isolated neutral P–Pd atom pair, lowest state found, E_int/Vnn, with Vnn the nuclear repulsion energy | scalar-relativistic r²SCAN (remark: not checked against measurements) | screening function χ at an internuclear separation of 0.6 Å 0.0439 | screening function χ at an internuclear separation of 0.7 Å 0.0312 | screening function χ at an internuclear separation of 0.8 Å 0.0222 | screening function χ at an internuclear separation of 0.9 Å 0.0150 | screening function χ at an internuclear separation of 1 Å 0.00997 | screening function χ at an internuclear separation of 1.1 Å 0.00658
isolated neutral C–Cu atom pair, lowest state found, E_int/Vnn, with Vnn the nuclear repulsion energy | scalar-relativistic r²SCAN (remark: not checked against measurements) | screening function χ at an internuclear separation of 0.9 Å 0.0120 | screening function χ at an internuclear separation of 1 Å 0.00764 | screening function χ at an internuclear separation of 1.1 Å 0.00451 | screening function χ at an internuclear separation of 1.2 Å 0.00225 | screening function χ at an internuclear separation of 1.3 Å 0.000639 | screening function χ at an internuclear separation of 1.4 Å -0.000464